Calculated properties

r²SCAN predicts that hexagonal ScBe2 (P6/mmm) has a magnetization M of 0.00 Bohr magnetons per atom.